Computed values

LaTiTaO6 (P-31c), -0.5% biaxial strain in the (0001) plane by hybrid DFT (HSE06) → calculated VBM–CBM gap 5.24 eV
BrCl2Na (R-3m) by DFT (LDA) (remark: doubtful: the cell is unstable against strain in DFT) → elastic constant C11 23.16 GPa, elastic constant C12 35.10 GPa, elastic constant C13 15.05 GPa, elastic constant C33 26.57 GPa, elastic constant C44 12.71 GPa